We ran r²SCAN-D4//ωB97X-D3(BJ) on gaseous GeH3(OiPr) (name: isopropoxygermane) (remark: not checked against measurements) and found that its vertical ionization energy is 9.42 eV and its adiabatic ionization energy is 8.95 eV.
When gaseous ZnCl (name: zinc monochloride) is calculated with CCSD(T)//ωB97X-D3(BJ) (remark: not checked against measurements), the vertical ionization energy is 8.97 eV, the adiabatic ionization energy is 8.87 eV, the vertical electron affinity is 1.94 eV, the adiabatic electron affinity is 2.15 eV and the anion vertical detachment energy is 2.61 eV.